DFT results

DD-PBE0 predicts that the Cl_O defect in a-Ga-Zn-O (Ga/Zn = 1/1) (O site originally coordinated by Ga (1.79 Å) and two Zn (1.90 and 1.95 Å)) (remark: a learned potential made the glass; not checked against measurements; one site in one model) has a Fermi level, counted upwards from the conduction band minimum, at which the ion takes two electrons and parts into a neutral O vacancy and a distant ion (charge +1) of -0.85 eV.

DFT (r2SCAN) gives the F_O defect in a-Ga-Zn-O (Ga/Zn = 1/5) (O site originally coordinated by four Zn atoms at 1.93, 1.95, 1.95 and 2.02 Å) (remark: a learned potential made the glass; not checked against measurements; one site in one model) a Fermi level, counted upwards from the conduction band minimum, at which the ion takes two electrons and parts into a neutral O vacancy and a distant ion (charge +1) of 0.16 eV.

hybrid DFT (HSE06) gives F_O in amorphous In-Ga-Zn-O (In:Ga:Zn = 2:3:1) (at the oxygen site bound to gallium at 1.84 and 1.87 Å and to indium at 2.07 Å before defect formation) (remark: a learned potential made the glass; not checked against measurements; one site in one model) a Fermi level, counted upwards from the conduction band minimum, at which the ion takes two electrons and parts into a neutral O vacancy and a distant ion (charge +1) of 0.12 eV.

DFT (r2SCAN) predicts that F on O's site in amorphous In2O3 (at an O site originally bonded to In at 2.06 Å, In at 2.13 Å, In at 2.21 Å, In at 2.44 Å) (remark: a learned potential made the glass; not checked against measurements; one site in one model) has a Fermi level, counted upwards from the conduction band minimum, at which the ion takes two electrons and parts into a neutral O vacancy and a distant ion (charge +1) of 0.71 eV.

HSE06 (relaxed in HSE06) gives a substitutional fluorine impurity (F_O) in amorphous InGaZnO4 prepared by melt quenching at 270 K/ps (nearest neighbors of the original O atom: Ga (1.87 Å), Zn (2.03 Å), Zn (2.05 Å), In (2.26 Å)) (remark: a learned potential made the glass; not checked against measurements; one site in one model; may include the glass's own relaxation; includes a lasting rearrangement of the glass) a Fermi level, counted upwards from the conduction band minimum, at which the ion takes two electrons and parts into a neutral O vacancy and a distant ion (charge +1) of 0.58 eV.

HSE06 (relaxed in HSE06) gives the F_O defect in a-Ga-Zn-O (Ga/Zn = 2/1) (at the oxygen site bound to gallium at 1.84 and 1.88 Å and to zinc at 1.96 Å before defect formation) (remark: a learned potential made the glass; not checked against measurements; one site in one model; includes a lasting rearrangement of the glass) a Fermi level, counted upwards from the conduction band minimum, at which the ion takes two electrons and parts into a neutral O vacancy and a distant ion (charge +1) of 0.31 eV.

HSE06 (relaxed in HSE06) gives the Cl_O defect in a-Ga-Zn-O (Ga/Zn = 1/2) (at the oxygen site bound to gallium at 1.83 and 1.85 Å and to zinc at 1.99 Å before defect formation) (remark: a learned potential made the glass; not checked against measurements; one site in one model; includes a lasting rearrangement of the glass) a Fermi level, counted upwards from the conduction band minimum, at which the ion takes two electrons and parts into a neutral O vacancy and a distant ion (charge +1) of 0.12 eV.

HISS predicts that the O-site Cl dopant in a-Ga2O3 (O site, d(Ga–O) = 1.83, 1.91, 1.92 Å in the defect-free cell) (remark: a learned potential made the glass; not checked against measurements; one site in one model; may include the glass's own relaxation) has a Fermi level, counted upwards from the conduction band minimum, at which the ion takes two electrons and parts into a neutral O vacancy and a distant ion (charge +1) of -0.67 eV.